crystal	space group	functional	Mn–Se nearest-neighbor distance [angstrom]	Bi–Se nearest-neighbor distance [angstrom]
rhombohedral BiMn4Se8	R-3m	r²SCAN+rVV10	2.52	2.87